Ni5Ca3Si (#164) was studied in r²SCAN, where its ρ_calc equals 5.33 g/cm^3, its E_compound − E_competing phases equals 30 meV atom⁻¹, its cohesive energy equals 4.07 eV/atom and its electronic density of states at the Fermi level N(EF) equals 0.53 per eV per atom.

Ti2Si2O7 (#12) was studied in r²SCAN, where its ρ_calc equals 3.62 g/cm^3, its E_compound − E_competing phases equals 42 meV atom⁻¹ and its cohesive energy equals 6.55 eV/atom.

Within r2SCAN+rVV10, ZrCuTlS3 (#63) is found to have a ρ_calc of 5.96 g/cm^3, an E_compound − E_competing phases of -34 meV atom⁻¹ and a cohesive energy of 4.80 eV/atom.

Within r²SCAN, EuZr4S5 (P63/mmc) is found to have a ρ_calc of 5.95 g/cm^3, an E_compound − E_competing phases of 83 meV atom⁻¹, a cohesive energy of 5.87 eV/atom and an electronic density of states at the Fermi level N(EF) of 0.07 per eV per atom.

Within r²SCAN, ZnRu2LiP2 (#99) is found to have a ρ_calc of 6.36 g/cm^3, an E_compound − E_competing phases of 32 meV atom⁻¹, a cohesive energy of 4.34 eV/atom and an electronic density of states at the Fermi level N(EF) of 0.23 per eV per atom.

MnCoLiO4 (#74) was studied in r²SCAN, where its ρ_calc equals 4.76 g/cm^3, its E_compound − E_competing phases equals -46 meV atom⁻¹ and its cohesive energy equals 4.91 eV/atom.

As2SeS2 (#8) was studied in r2SCAN+rVV10, where its ρ_calc equals 3.63 g/cm^3, its E_compound − E_competing phases equals 49 meV atom⁻¹ and its cohesive energy equals 3.12 eV/atom.

lithium indium telluride (#115) was studied in PBE, where its ρ_calc equals 4.63 g/cm^3, its E_compound − E_competing phases equals 8 meV atom⁻¹ and its cohesive energy equals 2.82 eV/atom. In the lab, LiInTe2 (tetragonal, I-42d) shows a density of 4.87 g/cm³.

SnLi8B (#166) was studied in r²SCAN, where its ρ_calc equals 1.99 g/cm^3, its E_compound − E_competing phases equals 255 meV atom⁻¹, its cohesive energy equals 2.21 eV/atom and its electronic density of states at the Fermi level N(EF) equals 0.23 per eV per atom.

VWFe (I4mm) was studied in r²SCAN, where its ρ_calc equals 11.84 g/cm^3, its E_compound − E_competing phases equals 213 meV atom⁻¹, its cohesive energy equals 5.67 eV/atom and its electronic density of states at the Fermi level N(EF) equals 0.93 per eV per atom.

TiNbV (P4/nmm) was studied in r²SCAN, where its ρ_calc equals 6.39 g/cm^3, its E_compound − E_competing phases equals 68 meV atom⁻¹, its cohesive energy equals 5.23 eV/atom and its electronic density of states at the Fermi level N(EF) equals 1.01 per eV per atom.

Within r²SCAN, RuInGa (Fdd2) is found to have a ρ_calc of 9.71 g/cm^3, an E_compound − E_competing phases of 156 meV atom⁻¹ and a cohesive energy of 4.01 eV/atom.

Within r²SCAN, TaLuC2 (#166) is found to have a ρ_calc of 12.68 g/cm^3, an E_compound − E_competing phases of -97 meV atom⁻¹, a cohesive energy of 7.63 eV/atom and an electronic density of states at the Fermi level N(EF) of 0.13 per eV per atom.

Within r²SCAN, strontium tantalum oxynitride (#127) is found to have a ρ_calc of 8.05 g/cm^3, an E_compound − E_competing phases of 54 meV atom⁻¹ and a cohesive energy of 6.67 eV/atom.

MgMn6Ge6 (P6/mmm) was studied in r²SCAN, where its ρ_calc equals 7.06 g/cm^3, its E_compound − E_competing phases equals 57 meV atom⁻¹, its cohesive energy equals 3.54 eV/atom and its electronic density of states at the Fermi level N(EF) equals 0.37 per eV per atom.

Within PBE, A15 Zr3Sn (Pm-3n) is found to have a ρ_calc of 7.27 g/cm^3, an E_compound − E_competing phases of 15 meV atom⁻¹, a cohesive energy of 5.80 eV/atom and an electronic density of states at the Fermi level N(EF) of 1.59 per eV per atom.